Crystal; Case; Functional; Remark; Result
the aqueous cleavage of the Si-O bond of Si(OSiH3)2(CH3)-OSiH3 (a cluster model of a low-k organosilicate) by water (helped by HF); 3 further explicit waters, etchant at 1 mol/L, direct path with no adduct; ωB97M-V/C-PCM//B3LYP-D4; "this method missed its lab check; the change with temperature is unreliable"; per-bond log10 TST rate (rate in s⁻¹) for 1 M etchant at T = 80 °C -5.9
hydroxylated (0001) surface of hexagonal La2O3 with 10.0 OH groups per nm²; "surface O atom (bonded to 2 La, and to Hf of the adsorbate; 0.2 Å below the adsorbate-free surface's top heavy atom; one of 2 alike) beside the adsorbed product of the step O-H* + O-Hf(NEtMe)3* → (O)2Hf(NEtMe)2* + HNEtMe (earlier: Hf(NEtMe)4 binds at O-H and loses NEtMe as HNEtMe), 0.83 nm⁻² coverage"; r²SCAN on r²SCAN+rVV10 geometries; "one of several forms of this termination; the surface is metastable, as it has a lower form; the product may have lower forms; a little less sure, as it converged slowly"; final-state Bader charge of O, including the core-hole charge -0.80 e
Σ9 (114)[1-10] symmetric tilt grain boundary in L12 Al3Sc; -; PBEsol + Landauer transport; the same calculation in r2SCAN missed its lab check on pure metals' clean boundaries; "resistance–area product (RA) 1.66 fΩ m²; mean probability of electron backscattering at the interface 49.0 %; ballistic Landauer conductance per unit area 0.2957 ×10¹⁵ S/m²"
MFM capacitor at 0 V (ferroelectric: tetragonal P4mm BaTiO3 (001), both electrodes: Pd (001)); 16 cation planes thick, ending in TiO2 below and BaO above, fcc Pd strained to fit the film, abrupt single-domain model, polarized toward the top interface, planes counted from the interface that the polarization points away from; r²SCAN+rVV10; not checked against measurements; "polar cation–anion offset (out of plane, cation plane no. 1) 0.11 Å; polar cation–anion offset (out of plane, cation plane no. 2) 0.12 Å; polar cation–anion offset (out of plane, cation plane no. 3) 0.15 Å; polar cation–anion offset (out of plane, cation plane no. 4) 0.13 Å; polar cation–anion offset (out of plane, cation plane no. 5) 0.15 Å; polar cation–anion offset (out of plane, cation plane no. 6) 0.13 Å"